formula; theory; remark; thermodynamic threshold (T = 0 K) [eV]
gas-phase dissociative electron attachment e⁻ + InMe2(CH2Ph) → InMe(CH2Ph)⁻ + CH3; ωB97M-V//ωB97X-D3(BJ); not checked against measurements; 1.08
gas-phase ion-pair dissociation e⁻ + POBr2 → PBr2⁺ + O⁻ + e⁻; ωB97M-V//ωB97X-D3(BJ); not checked against measurements; 11.70
the gas-phase dissociative ionization e⁻ + MnOBr2 → MnBr2⁺ + O + 2 e⁻; PBE0-D3(BJ)//ωB97X-D3(BJ); not checked against measurements; 12.43
reaction Bi(OH)2(g) + e⁻ → Bi(OH)(g) + OH⁺(g) + 2e⁻; B2GP-PLYP-D3(BJ)//ωB97X-D3(BJ); not checked against measurements; 15.65
the gas-phase dissociative electron attachment e⁻ + SeF3 → SeF2⁻ + F; B2GP-PLYP-D3(BJ)//ωB97X-D3(BJ); not checked against measurements; 0.50
the gas-phase ion-pair formation e⁻ + RuF(CO)3 → Ru(CO)3⁺ + F⁻ + e⁻; ωB97M-V//ωB97X-D3(BJ); not checked against measurements; 8.20
gas-phase dissociative ionization e⁻ + Re(O)Me → ReMe + O⁺ + 2 e⁻; CCSD(T)//ωB97X-D3(BJ); "not checked against measurements; some of this molecule's thresholds have a large triples correction; includes a large, rough spin-orbit shift"; 19.94
reaction NbOBr2(g) + e⁻ → NbBr2⁻(g) + O(g); ωB97M-V//ωB97X-D3(BJ); "not checked against measurements; a ground state's spin is unsure"; 5.58